{"compound": "SnZnCu2Se3Te", "space_group": "Cm", "system": "biaxial ε_∥ = +1.2%, (001) plane", "method": "DFT-PBEsol", "N(E) within ~0.2 eV of E_F [states/eV per atom]": 0.086, "energy relative to the unstrained structure [meV per atom]": 1.412, "avg. in-plane stress (+ = tension) [GPa]": 0.770}
{"compound": "Ir2HfMg", "space_group": "Fm-3m", "method": "DFT-PBEsol", "N(E) within ~0.2 eV of E_F [states/eV per atom]": 0.095}
{"compound": "Mo5NbW2", "space_group": "C2/m", "method": "DFT (r2SCAN)", "N(E) within ~0.2 eV of E_F [states/eV per atom]": 0.507}
{"compound": "LaRhGe", "space_group": "P-6m2", "system": "on the lattice of LaNiGe", "method": "hybrid DFT (HSE06)", "N(E) within ~0.2 eV of E_F [states/eV per atom]": 0.711, "average electron speed at the Fermi level [10⁵ m/s]": 4.251}
{"compound": "Ir5Co", "space_group": "P4/mmm", "method": "DFT-PBEsol", "N(E) within ~0.2 eV of E_F [states/eV per atom]": 1.021, "spin polarization around the Fermi energy [%]": -9.12, "VRH shear modulus G [GPa]": 222.8, "isotropic Young's modulus in the Voigt–Reuss–Hill (VRH) scheme [GPa]": 552.2, "elastic constant C11 [GPa]": 686.7, "elastic constant C12 [GPa]": 154.8}
{"compound": "ScLaC", "space_group": "Pmmn", "method": "SG4", "N(E) within ~0.2 eV of E_F [states/eV per atom]": 1.090}
{"compound": "AlNiFeTi", "space_group": "F-43m", "system": "biaxial ε_∥ = +1.5%, (001) plane", "method": "mBEEF", "N(E) within ~0.2 eV of E_F [states/eV per atom]": 0.357, "average electron speed at the Fermi level [10⁵ m/s]": 3.569, "spin polarization around the Fermi energy [%]": 90.11, "maximum site-projected spin moment [Bohr magnetons]": 1.150, "energy relative to the unstrained structure [meV per atom]": 3.639, "avg. in-plane stress (+ = tension) [GPa]": 3.936}
{"compound": "CdNi6V", "space_group": "P4/mmm", "method": "DFT-PBEsol", "N(E) within ~0.2 eV of E_F [states/eV per atom]": 0.919, "VRH shear modulus G [GPa]": 87.78, "isotropic Young's modulus in the Voigt–Reuss–Hill (VRH) scheme [GPa]": 230.3, "elastic constant C11 [GPa]": 276.1, "elastic constant C12 [GPa]": 173.9, "elastic constant C13 [GPa]": 165.7}
{"compound": "SnSr4P", "space_group": "P4/mmm", "method": "DFT (LDA)", "N(E) within ~0.2 eV of E_F [states/eV per atom]": 0.451}
{"compound": "Al2Ga3Lu", "space_group": "P-3m1", "method": "LDA+SOC", "N(E) within ~0.2 eV of E_F [states/eV per atom]": 0.212}
{"compound": "Sn2AuPd2", "space_group": "P3m1", "system": "under 3 GPa pressure", "method": "DFT (r2SCAN)", "N(E) within ~0.2 eV of E_F [states/eV per atom]": 0.331}
{"compound": "Ag3Ti2", "space_group": "C2/m", "method": "DFT (LDA)", "N(E) within ~0.2 eV of E_F [states/eV per atom]": 1.261, "spin polarization around the Fermi energy [%]": 22.97, "maximum site-projected spin moment [Bohr magnetons]": 0.577}